Compound & Space group & Case & Functional & Result \\
\hline
AgCuGa2Te3S & Cm & - & GGA-PBEsol & minimum optical phonon frequency ω$_{min}$ at the Γ point (imaginary modes negative) 41.59 1/cm \\
Ti$_7$VC$_4$ & R3m & - & GGA-PBEsol & minimum optical phonon frequency ω$_{min}$ at the Γ point (imaginary modes negative) 205.9 1/cm \\
Cd$_2$HgZnS$_4$ & R3m & +2% uniaxial strain along [1-100] & Stillinger-Weber (force field) & minimum optical phonon frequency ω$_{min}$ at the Γ point (imaginary modes negative) 47.79 1/cm \\
NaMgBiO4 & I-4 & at 20 GPa & r²SCAN & minimum optical phonon frequency ω$_{min}$ at the Γ point (imaginary modes negative) 71.56 1/cm \\
Ti$_2$AgNiAl$_2$ & P-6m2 & - & GGA-PBEsol & minimum optical phonon frequency ω$_{min}$ at the Γ point (imaginary modes negative) 90.51 1/cm \\
Ga$_2$TeS & P-3m1 & - & r2SCAN+D3(BJ) & minimum optical phonon frequency ω$_{min}$ at the Γ point (imaginary modes negative) 20.10 1/cm \\
CsI2 & C2/m & +1% biaxial strain in the (100) plane & r²SCAN & minimum optical phonon frequency ω$_{min}$ at the Γ point (imaginary modes negative) 13.26 1/cm; direction-averaged optical dielectric constant 3.981; directionally averaged long-wavelength refractive index 1.995 \\
TiRuCoGa & F-43m & - & SevenNet-0 (machine-learned potential) & minimum optical phonon frequency ω$_{min}$ at the Γ point (imaginary modes negative) 113.2 1/cm \\
NaSc2BiO6 & R3 & at 16 GPa & HSE & minimum optical phonon frequency ω$_{min}$ at the Γ point (imaginary modes negative) 172.6 1/cm \\
stannite Cu2ZnGeS4 & - & +2.4% uniaxial deformation along [001], cell otherwise fixed & r²SCAN & minimum optical phonon frequency ω$_{min}$ at the Γ point (imaginary modes negative) 83.56 1/cm \\
Cd$_2$Be$_2$S$_3$Se & Amm2 & at 10 GPa & GGA-PBEsol & minimum optical phonon frequency ω$_{min}$ at the Γ point (imaginary modes negative) 34.50 1/cm; direction-averaged optical dielectric constant 6.452; directionally averaged long-wavelength refractive index 2.540 \\
AcCuTeO$_6$ & P312 & +2.4% shear strain between [11-20] and [0001] & GGA-PBEsol & minimum optical phonon frequency ω$_{min}$ at the Γ point (imaginary modes negative) 91.51 1/cm \\
FeSi$_2$ & Fm-3m & +1% biaxial strain in the (111) plane, other dimensions held & HSEsol & minimum optical phonon frequency ω$_{min}$ at the Γ point (imaginary modes negative) 269.7 1/cm \\
In$_4$GaAs$_4$Sb & R3m & - & PET-OMat-S (machine-learned potential) & minimum optical phonon frequency ω$_{min}$ at the Γ point (imaginary modes negative) 26.39 1/cm \\
ZrIr$_2$Pt & P4/mmm & - & HSE12s & minimum optical phonon frequency ω$_{min}$ at the Γ point (imaginary modes negative) 138.0 1/cm \\
CoPd5 & P-62m & - & SevenNet-0 (machine-learned potential) & minimum optical phonon frequency ω$_{min}$ at the Γ point (imaginary modes negative) 82.27 1/cm \\